DFT results

potassium lanthanum tantalum oxide KLa$_2$TaO$_6$ (R3), neutral Ta antisite on the La site (Ta$_{\mathrm{La}}$) (site 2 of 2), supercell of 30 atoms | TPSSh (remark: doubtful: the moment doesn't fit the electron count, so bands are partly filled on this k-mesh) | computed widest gap near the Fermi level: 3.144 eV | computed gap between filled and empty levels: 0.000 eV | net spin moment of the cell: 1 μB | largest spin moment on one atom: 0.494 μB